Calculated properties

hexagonal TiNbSe4 (P-6m2) was studied in rev-vdW-DF2, where its mass density equals 5.915 g/cm³, its nearest-neighbor distance averaged over all atoms equals 2.590 Å, its unit cell dimension a equals 3.467 Å, its unit cell dimension c equals 12.31 Å and its ⟨dNN⟩ (Ti site, 6-fold coordination) equals 2.570 Å. Within r²SCAN, NaCl-type stannous telluride is found to have a Tm of 957.4 K. As measured, it has a melting point of 807 °C (rock salt). monoclinic GeSnO2 (P2_1/m) (on the lattice of CdSnO2) was studied in rev-vdW-DF2, where its nearest-neighbor distance averaged over all atoms equals 2.142 Å and its ⟨dNN⟩ (Ge site, 4-fold coordination) equals 2.143 Å. Within PET-OMat-S+D3(BJ) (machine-learned potential), trigonal InGa3Se4 (P3m1) (-1.5% uniaxial strain along [11-20]) is found to have an E_strained − E_unstrained of 1.475 meV per atom and a σ_uniaxial (tensile > 0) of -1.207 GPa. Within GGA-PBEsol, monoclinic ScAlN2 (C2/m) (+1.6% biaxial strain in the (010) plane, other dimensions held) is found to have a nearest-neighbor distance averaged over all atoms of 2.109 Å, a minimum distance from N to its nearest neighbors of 2.061 Å and a first-shell N bond distance (max.) of 2.288 Å. rhombohedral MnCu (R-3m) was studied in DFT-LDA (remark: doubtful: it includes the strain energy of another functional's geometry), where its formation energy per atom equals 0.28 eV per atom. Within GGA-PBE, tetragonal Na4Cl3Br (I4/mmm) (+1.5% biaxial strain in the (100) plane, other dimensions held) is found to have a static relative permittivity of 7.8. Zn2SeTe (R3m) was studied in DFT-LDA, where its average volume per atom equals 25.0 Å³ per atom. Within r²SCAN, ScSi2TaO8 (I-4m2) (remark: doubtful: it includes the strain energy of another functional's geometry) is found to have a formation energy per atom of -3.24 eV per atom. trigonal Ga2NP (P3m1) (P3m1 order with 50% unlike pairs) was studied in GGA-PBE, where its average volume per atom equals 16.1 Å³ per atom. Within GGA-PBEsol, Ga5AlP6 (P3m1) (-0.5% uniaxial strain along [1-100]) is found to have a reciprocal of the direction-averaged inverse hole effective mass of 0.261 m_0. Within GLLB-SC, orthorhombic AlBN2 (Pmm2) is found to have a calculated smallest valence-to-conduction band gap at the same k-point of 4.587 eV. trigonal Ca2Cl3Br (P3m1) was studied in PBE+D4, where its formation energy per atom equals -2.51 eV per atom. orthorhombic Ba2CaTi3O9 (Amm2) (-0.75% biaxial strain in the (001) plane) was studied in MACE-MPA-0+D3(BJ) (machine-learned potential), where its E_strained − E_unstrained equals 1.557 meV per atom and its mean in-plane stress σ∥ (positive = tensile) equals -2.690 GPa. PbSi2Ge3 (C222) was studied in PW91 (remark: doubtful: it includes the strain energy of another functional's geometry), where its ΔE relative to the I-4m2 configuration equals -0.793 meV per atom. Within HSE, a two-dimensional structure of GeZrBi2Br2 is found to have a calculated bandgap energy of 0.00 eV.